According to G0W0@ωB97X-D3(BJ)//ωB97X-D3(BJ), gaseous W(CO)5(NH3) (name: amminepentacarbonyltungsten) (remark: not checked against measurements) has a binding energy of occupied level 1 (counted from the highest, with levels of like energy grouped) of 7.4 eV, a binding energy of occupied level 2 (counted from the highest, with levels of like energy grouped) of 7.8 eV, a binding energy of occupied level 3 (counted from the highest, with levels of like energy grouped) of 13.1 eV, a binding energy of occupied level 4 (counted from the highest, with levels of like energy grouped) of 13.5 eV, a binding energy of occupied level 5 (counted from the highest, with levels of like energy grouped) of 14.4 eV and a binding energy of occupied level 6 (counted from the highest, with levels of like energy grouped) of 14.4 eV.